Au2CdSnS3Se (Cm) | DFT-HSE06 | formation energy from the elements: -0.29 eV per atom
MgHfIrZn (F-43m) | r²SCAN-L | formation energy from the elements: -0.53 eV per atom
In4GaNSb4 (R3m) | DFT-r2SCAN | formation energy from the elements: 0.02 eV per atom
KRuSe2 (R3m) | SCAN (remark: doubtful: it includes the strain energy of another functional's geometry) | formation energy from the elements: -0.60 eV per atom
SrAg6F8 (R-3) | r²SCAN+D3(BJ) (remark: doubtful: it includes the strain energy of another functional's geometry) | formation energy from the elements: -1.70 eV per atom
Sc3AlB8 (P6/mmm) | DFT-r2SCAN | formation energy from the elements: -0.70 eV per atom
Zn2HfO4 (C2/m) | DFT-r2SCAN | formation energy from the elements: -2.57 eV per atom
Sc4In2C (I4/mmm) | MACE-MPA-0 (machine-learned potential) | formation energy from the elements: -0.48 eV per atom
MgYZnGe2 (P3m1) | DFT-HSE06 | formation energy from the elements: -0.46 eV per atom
Ni2AgGa (I4/mmm) | PET-OMat-S (machine-learned potential) | formation energy from the elements: -0.10 eV per atom
Zr2N (Pnnm) | RPA@r²SCAN | formation energy from the elements: -1.30 eV per atom
ordered Ca2AuAs0.5P0.5 (P2/m) | DFT-PBEsol | formation energy from the elements: -0.86 eV per atom
NbWC (P3m1) | RPA@r²SCAN | formation energy from the elements: -0.34 eV per atom
HgBeZnTe3 (P3m1) | DFT-HSE06 | formation energy from the elements: -0.39 eV per atom
NaYIn2I6 (R3) | DFT-PBEsol | formation energy from the elements: -1.15 eV per atom
ScPdSi (Pnma) | DFT (LDA) (remark: doubtful: it includes the strain energy of another functional's geometry) | formation energy from the elements: -1.06 eV per atom
WZrTe4 (R3m) | DFT-r2SCAN (remark: doubtful: it includes the strain energy of another functional's geometry) | formation energy from the elements: -0.45 eV per atom
Na2HfWO6 (R-3) | r²SCAN+D3(BJ) | formation energy from the elements: -2.77 eV per atom
IrRhCdGa (F-43m) | DFT-HSE06 | formation energy from the elements: -0.36 eV per atom
K2NaSbS2Se2 (Fmm2) | DFT-PBEsol | formation energy from the elements: -0.83 eV per atom
CaPdCuZn (R3m) | PET-MAD-S 1.6 (machine-learned potential) | formation energy from the elements: -0.43 eV per atom
L21 Co2MnTi | PET-OMat-S (machine-learned potential) | formation energy from the elements: -0.30 eV per atom
TaWMo2N4 (Pmm2) | MS-PBEl (remark: doubtful: it includes the strain energy of another functional's geometry) | formation energy from the elements: -0.32 eV per atom
MgLaCoAl2 (P4/mmm) | DFT-r2SCAN | formation energy from the elements: -0.32 eV per atom
Hg3SSeTe (Cm) | DFT-HSE06 | formation energy from the elements: -0.27 eV per atom
HfMoCN (P-6) | r²SCAN+SOC | formation energy from the elements: -0.61 eV per atom
ordered Si0.75Ge0.25 (Fm-3m) | SCAN+rVV10 | formation energy from the elements: 0.65 eV per atom
LaYGaSn (Amm2) | TM | formation energy from the elements: -0.81 eV per atom
TaCuSi2 (P4/nmm) | PET-OMat-S (machine-learned potential) | formation energy from the elements: -0.33 eV per atom
BaGaSiF (P4/nmm) | DFT-HSE06 | formation energy from the elements: -1.67 eV per atom
La2InGe (Fm-3m) | DFT-HSE06 (remark: doubtful: it includes the strain energy of another functional's geometry) | formation energy from the elements: -0.59 eV per atom
Sb2Ti4O11 (C2/m) | DFT-PBEsol | formation energy from the elements: -2.57 eV per atom